Simulation summary

Within RPA+rSE@PBEsol//r2SCAN+rVV10, HCl on α-cristobalite SiO$_2$ (101) with 4.9 OCH$_3$ per square nanometre (coverage 0.61 per nm², intact) (remark: not checked against measurements) is found to have an adsorption energy, defined as E(adsorbate/surface) − E(surface) − E(free adsorbate) of -0.34 eV.